Simulation summary

According to LDA, Gd-substituted wurtzite AlN (8.33% cation-site substitution) ((0001) film, +2% biaxial strain, one Al44Gd4N48 SQS) (remark: the same calculation in r2SCAN+rVV10 missed its lab check) has an in-plane optical dielectric constant (perpendicular to c) of 4.88 and an ion-clamped dielectric constant parallel to c of 5.04.
According to r²SCAN, a Zn atom (neighbours O at 1.94, 2.08 and 2.10 Å; H at 1.60 Å; nearest metal In at 2.88 Å; 1.6 Å from the defect) at interstitial H (charge -1; as H on metal; nearest metals Zn at 1.6 Å, In at 2.0 Å, Zn at 2.5 Å, Zn at 2.5 Å and Ga at 3.0 Å) in am-InGaZnO4 (remark: not checked against measurements; a learned potential made the glass; usually not the lowest form at this charge; without the cell's charged background, about 0.2 eV higher per unit of positive charge; with the core hole its sign may differ) has an initial-state Zn 1s binding energy relative to the average for zinc in the defect-free film of 0.70 eV and an initial-state Zn 1s core-level binding energy shift relative to the same atom in the defect-free structure of -0.01 eV.
According to rev-vdW-DF2//r2SCAN+rVV10, the reaction O-H* + MoCl5 → O-MoCl4* + HCl at a full inhibitor layer of butyl(dimethylamino)dimethylsilane (bound by SiMe2(nBu)(NMe2) + H* → SiC6H15* + C2H7N; 2.1 per nm²) on amorphous SiO2 surface bearing 4.1 OH groups per nm² (in-plane cell area 1.45 nm²) (remark: not checked against measurements; from a constrained structure, not a true saddle; one patch of a glass that a learned potential made; the slab has a lower form) has an apparent barrier (transition state vs. separated reactants) of 0.65 eV, a reaction barrier from the adsorbed state of 1.25 eV and a transition-state energy difference between the inhibited and uninhibited surfaces (inhibited − uninhibited, each at its best site) of 0.95 eV.
According to PBEsol + Landauer transport, Cl at the Σ7 (21-30)[0001] symmetric tilt grain boundary in hcp Ru (substituting for Ru, 1.64 solute atoms per nm²) (remark: the same calculation in r2SCAN missed its lab check on pure metals' clean boundaries) has a solute-induced increase in specific grain boundary resistance of 0.18 fΩ m², a resistance-area product of 0.760 fΩ m², a mean probability of electron backscattering at the interface of 52.6 % and a Landauer conductance per unit cross-sectional area of 0.6918 ×10¹⁵ S/m².
At the HSE06 level, Hf migration by the interstitial mechanism in diamond cubic Si (Fd-3m) (path: the lowest for long-range travel, charge +1) (remark: a change of spin could lower the barrier; the same calculation in r2SCAN missed its lab check) shows a lowest eigenvalue of the saddle-point elastic dipole tensor relative to the orientation-averaged ground state (positive for lattice expansion) of -2.0 eV, an intermediate principal value of the saddle-point elastic dipole tensor relative to the orientation-averaged ground state (positive = expansive) of 9.7 eV and a maximum eigenvalue of the elastic dipole difference P_saddle − ⟨P_gs⟩, with ⟨ ⟩ the average over orientations (positive = expansive) of 9.7 eV.
At the HSE06-D3(BJ)//r2SCAN+rVV10 level, the reaction Hf(NO3)4 → Hf(NO3)3* + NO3* on amorphous HfO2 surface bearing 6.7 OH groups per nm² (in-plane cell area 1.19 nm²) (remark: r2SCAN+rVV10 missed its lab check on barriers; a higher saddle may lie on the way; a lower, reacted state exists; one patch of a glass that a learned potential made) shows a reaction barrier from the adsorbed state of 0.18 eV.
According to optB88-vdW//rev-vdW-DF2, the reaction CH3C(CH)N* + O* → CH3C(C)N* + OH* on Mo(321) (remark: not checked against measurements) has a reaction energy relative to isolated adsorbed species, without coadsorbate interactions of 0.58 eV.
At the PBE0-D3(BJ)//ωB97X-D3(BJ) level, the gas-phase dissociative electron attachment e⁻ + SiMeI2 → SiI2 + CH3⁻ (remark: not checked against measurements) shows a thermodynamic threshold (T = 0 K) of 2.31 eV.
According to rev-vdW-DF2, the reaction Mo(NH2)F3* + H* → Mo(NH2)F2* + HF* on Mo/N-terminated β-Mo2N(001) (remark: this method missed its lab check) has a transition-state energy relative to the separately adsorbed reactants of 2.02 eV.
According to transition-state theory on HSE06-D3(BJ)//r2SCAN+rVV10, MoO2Br2 adsorbed on amorphous Al2O3 surface bearing 7.2 OH groups per nm² (1.11 nm² supercell, gas pressure 10 Pa) (remark: not checked against measurements; includes a surface proton's move; one patch of a glass that a learned potential made; the slab has a lower form) has a log₁₀ of the equilibrium fractional surface coverage of the undissociated molecule at 250 °C, reactions excluded of 0.0.
According to LDA, an α-In2Se3 bilayer with inward-facing fourfold-coordinated sides along the AcBbA BcCaB → AcBbA CaAbC sliding path (compressed along the stacking direction at 0.5 GPa, stacking written bottom first, anions in caps) (remark: not checked against measurements) has a 2D elastic stiffness c11 (single layer) of 71.7 N/m and a 2D elastic stiffness c12 (single layer) of 30.3 N/m.